1. H-lanthanum borate: r²SCAN modulus of rigidity (G) 45 GPa, elastic modulus 119 GPa
2. intermetallic Ba8Pt5 [Amm2]: r²SCAN modulus of rigidity (G) 13 GPa, elastic modulus 34 GPa
3. thallium mercury telluride Tl5Hg2Te5 [C2/m]: r2SCAN+rVV10 modulus of rigidity (G) 10 GPa, elastic modulus 26 GPa
4. cesium gallium sulfide CsGaS3 [P21/c]: r²SCAN modulus of rigidity (G) 6 GPa, elastic modulus 15 GPa
5. Hf2CSb [P63/mmc]: r2SCAN+rVV10 modulus of rigidity (G) 66 GPa, elastic modulus 173 GPa
6. Li5Fe5Cr2O12 [C2]: r2SCAN+U modulus of rigidity (G) 91 GPa, elastic modulus 227 GPa
7. Al4CO4 [Cmc21]: r²SCAN modulus of rigidity (G) 73 GPa, elastic modulus 186 GPa
8. Ta3P [P42/n]: r²SCAN modulus of rigidity (G) 97 GPa, elastic modulus 254 GPa
9. Y2BiO2 [I4/mmm]: r2SCAN+rVV10 modulus of rigidity (G) 38 GPa, elastic modulus 99 GPa
10. AlGeO3 [P-31m]: r²SCAN modulus of rigidity (G) 66 GPa, elastic modulus 171 GPa
11. β-RuP4 [P-1]: r²SCAN modulus of rigidity (G) 116 GPa, elastic modulus 280 GPa
12. tetragonal thallium monoselenide: r2SCAN+rVV10 modulus of rigidity (G) 15 GPa, elastic modulus 39 GPa